Simulation summary

We ran PBEsol on Fe₃GaTl₂ in P4/mmm and found that its lowest optical phonon at the zone centre (negative if imaginary) is 57.54 cm⁻¹.